DFT results

Q: What does HISS give for the (11-20) surface plane of ordered CdSe0.75Te0.25 (R3m) (6.6 Å film)?
A: The E_vac − E_VBM is 6.3 eV.

Q: What does PBEsol give for ordered ZrW0.5Mo1.5 (R-3m)?
A: The V/N is 18 Å^3/atom.

Q: What does SevenNet-l3i5 (machine-learned potential) give for BaAu3In3 (Pmmn)?
A: The Hill shear modulus is 11.22 GPa, the Hill Young's modulus EH is 31.46 GPa, the Poisson's ratio (Voigt–Reuss–Hill average) is 0.402, the polycrystalline longitudinal elastic wave velocity vl is 2.603 km/s, the isotropic aggregate VS is 1.054 km/s and the elastic Debye temperature θD is 121.2 K.

Task: estimate the MACE-MPA-0 (machine-learned potential) result for HfZr2Fe6Al3 (Immm).
Answer: Hill shear modulus 86.58 GPa, Hill Young's modulus EH 215.9 GPa, highest Γ-point phonon frequency of the simulation cell 275.4 cm^-1, enthalpy of mixing ΔH_mix from the Fm-3m end members HfFe2Al and ZrFe2Al 0.352 meV atom⁻¹, Poisson's ratio (Voigt–Reuss–Hill average) 0.247 and polycrystalline longitudinal elastic wave velocity vl 5.786 km/s

Q: What does HSE12 give for the (10-11) surface plane of Fe3Ga2 (R-3m) (6.7 Å film)?
A: The total magnetic moment per atom is 1.7 Bohr magnetons per atom.

Q: What does rVV10 give for GeBi2S2Te2 (R3m)?
A: The electron effective mass m* is 0.30 mₑ.

Task: estimate the r²SCAN result for the (110) surface plane of Zr2TiNbN4 (P4mm) (4.4 Å film).
Answer: average nearest-neighbour interatomic distance 2.130 angstrom, slab thickness d between the centres of the outermost atoms 2.554 angstrom and shortest nearest-neighbor distance 2.060 angstrom

Task: estimate the HSE06 result for the (100) surface plane of lithium zinc orthophosphate (LiZnPO4) (I-4) (11.8 Å film).
Answer: conduction band minimum below the vacuum level 3.2 eV